With hybrid DFT (HSE06), we obtain for La2PtCuGe4 [Amm2, #38] (remark: doubtful: it includes the strain energy of another functional's geometry) a formation energy of -0.9 eV/atom. Calculations on the (010) face of RbCo3O6 [C2/m, #12] (12.6 Å thick layer) with hybrid DFT (HSE06) (remark: doubtful) yield a work function of 5.8 eV. With r²SCAN+D3(BJ)-ATM, we obtain for a neutral interstitial Cu atom in FrRuF6 [R-3m, #166] (24-site supercell, all Δμ = 0 relative to the elemental phases) a formation energy of 0.5 eV. With MACE-MPA-0 (machine-learned potential), we obtain for a S atom occupying a Se lattice site (site 2 of 3) in a sheet of CuNb2Se6 (1 in every 18 substituted) a substitution energy of -0.2 eV. Calculations on the (100) face of Si3C2Ge [Pmn21, #31] (7.8 Å thick layer) with DFT-PBEsol yield an electron affinity of 4.9 eV. With hybrid DFT (HSE06), we obtain for CuHg2GaS4 [I-42m, #121] a calculated band gap of 1.1 eV. Calculations on V2Al2B [Amm2, #38] with TM (remark: doubtful: it includes the strain energy of another functional's geometry) yield an energy of mixing from V2B3 and V2Al3 in the Cmcm structure of 299.1 meV/atom. With DFT (r2SCAN), we obtain for an In atom occupying a Cd lattice site in MgCdSe2 [Pmc21, #26] (1 in every 8 substituted) a lattice constant a of 4.303 Å, a lattice constant b of 7.417 Å, a lattice constant c of 6.987 Å, a mean distance from the doped site to its 4 nearest neighbours of 2.752 Å and a change in volume per atom of 1.204 %.